DFT results

crystal, system, functional, remark, result
formation of GeH₃SiH₃ from SiH₄ and GeH₂ via gas-phase insertion, -, PW6B95-D3(BJ)//ωB97X-D3(BJ), the same calculation in ωB97M-V missed its lab check on activation energies, activation enthalpy at 298 K relative to the separated reactants on the singlet surface -22.8 kJ mol⁻¹
gas-phase reaction HfCp2Me2 + HF → HfCpMe2F + CpH, -, ωB97M(2)//PBE0-D3(BJ), not checked against measurements; the barrier from the reactants' complex may be much higher, single-step enthalpy barrier at 298 K from separated reactants 75.0 kJ mol⁻¹
gas-phase reaction SiMe3(NC4H8) + HF → SiMe3F + pyrrolidine, NC4H8: pyrrolidino, ωB97M(2)//PBE0-D3(BJ), not checked against measurements; the barrier from the reactants' complex may be much higher, single-step enthalpy barrier at 298 K from separated reactants 9.5 kJ mol⁻¹
gas-phase reaction SiHCl₃ + CH₃CH(CH₃)OH → SiCl₃OCH(CH₃)₂ + H₂, -, PW6B95-D3(BJ)//ωB97X-D3(BJ), the same calculation in ωB97M-V missed its lab check on activation energies, activation enthalpy at 298 K relative to the separated reactants on the singlet surface 105.4 kJ mol⁻¹
the gas-phase reaction Co(iPr-amd)3 + H2O → Co(OH)(iPr-amd)2 + HiPr-amd, "iPr-amd: N,N'-diisopropylacetamidinato", r²SCAN-D4//PBE0-D3(BJ), not checked against measurements; the program warned about an electronic state; the products need a change of spin; the barrier from the reactants' complex may be much higher, single-step enthalpy barrier at 298 K from separated reactants 60.3 kJ mol⁻¹
gas-phase protolysis IrCp(CO)2 + N2H4 → Ir(NH2NH)(CO)2 + CpH, -, PW6B95-D3(BJ)//ωB97X-D3(BJ), the same calculation in ωB97M-V missed its lab check on activation energies, activation enthalpy at 298 K relative to the separated reactants on the singlet surface 114.7 kJ mol⁻¹
gas-phase formation of Al(SiH₃)(CH₃)₂ and SiH₄ from AlH(CH₃)₂ and Si₂H₆ by silylation, -, ωB97M-V//ωB97X-D3(BJ), not checked against measurements, activation enthalpy at 298 K relative to the separated reactants on the singlet surface 65.9 kJ mol⁻¹
gas-phase reaction MoOBr4 + NH3 → MoOBr3(NH2) + HBr, -, CCSD(T)//ωB97M-V, not checked against measurements; the barrier from the reactants' complex may be much higher, single-step enthalpy barrier at 298 K from separated reactants 47.8 kJ mol⁻¹